- V_O–F complex near the a-Al₂O₃/a-SiO₂ interface, distance from interface 1 into the amorphous SiO₂: 1.7 Å: DFT-r2SCAN (remark: one site in one model; shallow levels aren't counted; includes a wider rearrangement of the stack) stable charge with the Fermi level at the VBM of amorphous Al2O3 1 e, stable charge with the Fermi level at the CBM of amorphous Al2O3 -1 e